Q: What does HSE06 give for C10H10N12O2Zn (space group P21/c)?
A: The theoretical minimum vertical gap between the valence and conduction bands is 4.04 eV and the theoretical Eg (with SOC) is 4.04 eV.